Calculated properties

We ran PBEsol on rhombohedral scandium orthoaluminate (ScAlO3) (space group R32) (+1.5% biaxial strain in (11-20), no Poisson relaxation) and found that its mean nearest-neighbor separation is 1.970 Å, its distance from oxygen to the closest atom in its first coordination shell is 1.920 Å and its maximum first-shell O–neighbour separation r_max is 2.030 Å. We ran r2SCAN on a two-dimensional crystal of Mo1 S1 Se1 and found that its mean nearest-neighbor separation is 2.451 Å, its out-of-plane distance between the outermost atoms is 3.209 Å, its lattice parameter along the a axis is 3.250 Å and its mean distance d_avg of the 6 nearest atoms from the Mo site is 2.470 Å. We ran PBE on NaMgAs (space group P4/nmm) (+2.4% biaxial strain in the (001) plane, other dimensions held) and found that its mean nearest-neighbor separation is 2.825 Å, its distance from magnesium to the closest atom in its first coordination shell is 2.729 Å and its maximum first-shell Mg–neighbour separation r_max is 2.729 Å. We ran PBEsol on trigonal Cs2 F6 Nb1 (space group P-3m1) (remark: doubtful) and found that its mean nearest-neighbor separation is 2.230 Å and its mean distance d_avg of the 6 nearest atoms from the Nb site is 1.982 Å. We ran PBE on orthorhombic Co5 Ge2 Ru3 Si2 (space group Pmm2) (in the Co5Ni3Si2Ge2 lattice) and found that its mean nearest-neighbor separation is 2.307 Å and its mean first-shell distance at the Ru site is 2.599 Å. When triclinic Al2 As4 Ga3 In1 P2 (space group P1) ([100] axis strained by +2%, remaining dimensions unchanged) is calculated with PBEsol, the mean nearest-neighbor separation is 2.423 Å, the distance from arsenic to the closest atom in its first coordination shell is 2.443 Å and the maximum first-shell As–neighbour separation r_max is 2.618 Å. When a two-dimensional crystal of ordered ZrS0.5Se1.5 (in the Mo2SSe3 lattice) is calculated with PBEsol, the mean nearest-neighbor separation is 2.510 Å, the out-of-plane distance between the outermost atoms is 3.741 Å and the mean distance d_avg of the 6 nearest atoms from the Zr site is 2.609 Å. When monoclinic Hf1 Si4 Ti2 Zr1 (space group Pm) (+3.6% biaxial strain in (001), no Poisson relaxation) is calculated with PBEsol, the mean nearest-neighbor separation is 2.596 Å, the distance from hafnium to the closest atom in its first coordination shell is 2.713 Å and the maximum first-shell Hf–neighbour separation r_max is 2.856 Å. When monoclinic Ag1 Au1 Pb3 (space group C2) (in the AuAgSn3 lattice) is calculated with r2SCAN, the mean nearest-neighbor separation is 2.815 Å and the mean first-shell distance at the Pb site is 2.962 Å. We ran PBE on monoclinic Hf4 Pt1 Si3 (space group Pm) (+4.5% biaxial strain in (001), no Poisson relaxation) and found that its mean nearest-neighbor separation is 2.700 Å, its distance from hafnium to the closest atom in its first coordination shell is 2.810 Å and its maximum first-shell Hf–neighbour separation r_max is 3.045 Å. We ran PBE on a two-dimensional crystal of O1 Sb2 Te2 (+1.5% equibiaxial in-plane strain) and found that its mean nearest-neighbor separation is 2.498 Å, its out-of-plane distance between the outermost atoms is 4.022 Å, its distance from tellurium to the closest atom in its first coordination shell is 2.786 Å and its maximum first-shell Te–neighbour separation r_max is 3.091 Å. We ran PBE on a two-dimensional crystal of tantalum disulphide (TaS2) (+2% equibiaxial in-plane strain) and found that its mean nearest-neighbor separation is 2.500 Å, its out-of-plane distance between the outermost atoms is 3.087 Å, its distance from tantalum to the closest atom in its first coordination shell is 2.500 Å and its maximum first-shell Ta–neighbour separation r_max is 2.500 Å. When triclinic Ge3 N8 Si1 Zn4 (space group P1) ([010] axis strained by +2.4%, remaining dimensions unchanged) is calculated with r2SCAN, the mean nearest-neighbor separation is 1.863 Å, the distance from silicon to the closest atom in its first coordination shell is 1.753 Å and the maximum first-shell Si–neighbour separation r_max is 1.793 Å. When trigonal Cu2 Ga1 In1 O4 (space group P-3m1) ([1-100] axis strained by +2.4%, remaining dimensions unchanged) is calculated with PBEsol, the mean nearest-neighbor separation is 1.906 Å, the distance from oxygen to the closest atom in its first coordination shell is 1.840 Å and the maximum first-shell O–neighbour separation r_max is 2.094 Å. When a two-dimensional crystal of Se1 Te1 V1 (in the MoSeTe lattice) is calculated with PBE, the mean nearest-neighbor separation is 2.568 Å, the out-of-plane distance between the outermost atoms is 3.363 Å and the mean distance d_avg of the 6 nearest atoms from the V site is 2.605 Å. When tetragonal Cu1 H2 In1 O2 (space group P-4m2) (in the NaCuH2O2 lattice) is calculated with PBE, the mean nearest-neighbor separation is 1.408 Å and the mean distance d_avg of the 4 nearest atoms from the In site is 2.251 Å.